Calculated properties

r2SCAN predicts that O4 P1 Rh1 [Cmcm] has an atomic volume of 10.6 Å^3/atom.

Slack's formula on r2SCAN's elastic constants gives Al1 C2 P1 [P$\bar{4}$m2] a lattice thermal conductivity estimated with the Slack equation at 300 K of 165.6 W/mK.

Meep, on r2SCAN with the gap of HSE06 predicts that Al8 Nb3 O48 Ta5 Ti8 [P1] has a polarization extinction ratio (PER) of the wire grid at 193 nm of 48.8 dB and a 193 nm transmittance as a wire-grid polarizer of 27 %.

r2SCAN predicts that the (100) surface of DyS [Fm-3m] has a γ$_{surf}$ of 0.67 J m⁻².